Calculated properties

crystal, theory, vacuum work function [eV]
Ni(111) under 3% of biaxial compression, RPBE, 4.99